Calculated properties

PBE0-D3(BJ) predicts that the gas-phase reaction BF3(NMe3) → BF3 + NMe3 has a B-N distance to the leaving ligand in the reactant of 1.667 Å, a total Wiberg-Mayer bond order to the leaving ligand of 0.60, a relaxed force constant of the bond that breaks of 165 N/m, a Bader charge on the leaving ligand in the reactant of 0.12 e and an electronic dissociation energy to unrelaxed fragments of 249 kJ/mol.
PBE0-D3(BJ) gives the gas-phase reaction BH3(py) → BH3 + pyridine (py: pyridine) a B-N distance to the leaving ligand in the reactant of 1.596 Å, a total Wiberg-Mayer bond order to the leaving ligand of 0.77, a relaxed force constant of the bond that breaks of 226 N/m, a Bader charge on the leaving ligand in the reactant of 0.02 e and an electronic dissociation energy to unrelaxed fragments of 230 kJ/mol.
PBE0-D3(BJ) gives the gas-phase reaction BBr3(NH3) → BBr3 + NH3 a B-N distance to the leaving ligand in the reactant of 1.600 Å, a total Wiberg-Mayer bond order to the leaving ligand of 0.74, a relaxed force constant of the bond that breaks of 237 N/m, a Bader charge on the leaving ligand in the reactant of 0.07 e and an electronic dissociation energy to unrelaxed fragments of 219 kJ/mol.
PBE0-D3(BJ) gives the gas-phase reaction B(NHtBu)3 → B(NHtBu)2 + NHtBu a B-N distance to the leaving ligand in the reactant of 1.433 Å, a total Wiberg-Mayer bond order to the leaving ligand of 1.14, a relaxed force constant of the bond that breaks of 532 N/m, a Bader charge on the leaving ligand in the reactant of -0.75 e and an electronic dissociation energy to unrelaxed fragments of 508 kJ/mol.